Simulation summary

DFT-r2SCAN gives KAuCdS2 (space group P2/c) a hole effective mass mh* harmonically averaged over directions of 0.952 mₑ.

BEEF-vdW gives the (11-20) surface plane of Sc4InBiN2 (space group P-6m2) (8.2 Å slab) an electronic DOS in a window of about ±0.2 eV centered on the Fermi energy of 0.683 states/eV per atom.

DFT-PBEsol predicts that the point defect C_{P} (site 1 of 2) in In2Al2NP3 (space group Pmm2) (1/12 substitution) (remark: doubtful: the moment doesn't fit the electron count, so bands are partly filled on this k-mesh) has a net spin magnetization integrated over the cell of 0.564 μ_B and a maximum local spin moment of 0.074 μ_B.

DFT-HSE06 gives GeHfO3 (space group R3m) a cell volume per atom of 14.1 Å³ per atom.

DFT-PBEsol gives Sn substituting for Bi in Na2AuBi (space group Cmcm) (1 in 8) (remark: doubtful) a net spin magnetization integrated over the cell of 0.479 μ_B and a maximum local spin moment of 0.081 μ_B.

DFT-HSE06 gives the (110) surface plane of NbWO4 (space group I41md) (7.3 Å slab) an electronic DOS in a window of about ±0.2 eV centered on the Fermi energy of 0.145 states/eV per atom.

r2SCAN+rVV10+SOC gives the (010) surface plane of Ga4AlP4Sb (space group Cm) (7.9 Å slab) (remark: doubtful: it includes the strain energy of another functional's geometry) a γ_surf of 0.91 J m⁻².

DFT-PBEsol gives the point defect Zn_{Mn} in B2 NiMn (25% Zn doping) an electronic DOS in a window of about ±0.4 eV centered on the Fermi energy of 0.727 states/eV per atom, a spin polarization near the Fermi level of -30.22 %, a net spin magnetization integrated over the cell of 12.99 μ_B and a maximum local spin moment of 3.379 μ_B.

DFT-r2SCAN predicts that La4MgIn3 (space group R-3m) has a cell volume per atom of 31.2 Å³ per atom.

HISS predicts that MgHg2ZnS4 (space group R3m) has a computed largest energy gap near the Fermi level of 1.986 eV and a computed energy gap between occupied and unoccupied states of 1.986 eV.

DFT-r2SCAN gives the point defect Au_{Pt} in Cu3Au-type PtCu3 (1/8 substitution) a unit-cell edge length a of 3.689 Å, an avg. dopant–NN distance (12 neighbors) of 2.628 Å and a volume change per atom of 0.504 %.

DFT-PBEsol gives W3Ir2Ni (space group Amm2) an electronic DOS in a window of about ±0.4 eV centered on the Fermi energy of 0.728 states/eV per atom.